Computed values

1. CsLiGeF$_6$ [P312], (0001) plane strained biaxially by +3%: HISS calculated E$_g$^dir 9.627 eV, elastic strain energy 4.584 meV/atom, average in-plane stress (σ$_{xx}$ + σ$_{yy}$)/2 (tensile > 0) 1.372 GPa
2. ScInSe$_3$ [P2$_1$/m]: DFT-PBEsol heat of formation -1.1 eV atom⁻¹
3. SrLaAg$_2$Bi$_2$ [P$\bar{3}$m1]: r2SCAN+SOC heat of formation -0.7 eV atom⁻¹
4. YTiIr$_2$Al [I$\bar{4}$m2]: PBEsol+DMFT largest screened d-shell local moment in the paramagnetic phase 0.115 μB, maximum short-time (τ = 0) d-shell moment 1.566 μB, quasi-particle mass in units of the bare band mass 1.045
5. InGa$_4$PBi$_4$ [R3m]: DFT-PBEsol mean atomic volume 30 A^3/atom
6. PtZr$_2$S$_3$Se$_3$ [P3m1]: rVV10 C$_{33}$ 41.81 GPa, C$_{44}$ 13.06 GPa, ν$_{VRH}$ 0.242
7. AgAlSn [F$\bar{4}$3m], lattice parameters set to PtAlSn values: DFT (r2SCAN) lowest q = 0 optical phonon frequency ν$_{opt}$ (minus sign if imaginary) 182.6 cm-1, electron-phonon interaction constant lambda 0.577, average distance an electron travels between collisions at 300 K 9.128 nm
8. Ca$_3$S$_2$BrCl [Cm]: DFT (r2SCAN) lowest q = 0 optical phonon frequency ν$_{opt}$ (minus sign if imaginary) 83.63 cm-1, mean electronic dielectric constant ε$_∞$ 3.503, directionally averaged long-wavelength refractive index 1.872
9. ordered CdGeAs$_{0.5}$P$_{1.5}$ [C2]: DFT (r2SCAN) mean atomic volume 23 A^3/atom
10. MnS$_2$ [R$\bar{3}$m]: rVV10 net magnetization 1.0 μ_B/atom
11. FeCo2In4 [I4/mmm]: DFT (LDA) (remark: doubtful: it includes the strain energy of another functional's geometry) heat of formation 0.1 eV atom⁻¹
12. Ta$_3$Nb$_2$CN$_4$ [P3m1]: DFT (LDA) heat of formation -1.3 eV atom⁻¹